Compound & Symmetry & Case & Method & Remark & Result \\
\hline
hexagonal IrNi$_{11}$ & P$\bar{6}$2m & - & BEEF-vdW & - & DOS near E$_F$ (about ±0.4 eV) 1.608 states/eV per atom; spin polarization around the Fermi energy -63.74 %; largest atomic spin magnetic moment 0.803 Bohr magnetons \\
Ag2Cu3 & R-3m & on the lattice of Rh2Cu3 & PET-OMat-S (machine-learned potential) & - & isotropic shear modulus μ (Hill approximation) 50.78 GPa; aggregate Young's modulus Y (VRH) 140.3 GPa; C$_{11}$ 296.9 GPa; C$_{12}$ 169.9 GPa; C$_{13}$ 137.5 GPa; C$_{33}$ 294.9 GPa \\
tetragonal Ti$_3$Co$_5$Al$_2$ & P4/mmm & - & WC & - & DOS near E$_F$ (about ±0.2 eV) 0.724 states/eV per atom; spin polarization around the Fermi energy 12.78 %; largest atomic spin magnetic moment 0.886 Bohr magnetons \\
BaGd2Te3 & C2/m & - & HSE06 & - & computed bandgap 0.0 eV \\
tetragonal ScPt$_5$Sb & P4/mmm & at 3 GPa & SCAN+rVV10 & - & DOS near E$_F$ (about ±0.2 eV) 0.179 states/eV per atom \\
tetragonal PdAg$_4$Zn$_4$ & I4/mmm & - & HSE06 & - & ΔH$_f$ -0.2 eV per atom \\
rhombohedral SrPdCuZn & R3m & - & HSE12s & - & DOS near E$_F$ (about ±0.2 eV) 0.355 states/eV per atom; mean carrier speed at the Fermi energy 7.858 10⁵ m/s \\
orthorhombic Fe$_3$Pd$_3$Mn$_2$ & Pmmm & +1.6% (001) biaxial strain & r2SCAN & not the ground state & volume 14 Å³/atom \\